HSE06 predicts that Rb5AuO2Te (space group P4/mmm, #123) has a calculated band gap of 2.35 eV.